{"formula": "MoW2S4Se2", "sg": "P-3m1", "xc": "PET-MAD-S 1.6 (machine-learned potential)", "remark": "doubtful: it includes the strain energy of another functional's geometry", "formation energy [eV atom⁻¹]": -0.6}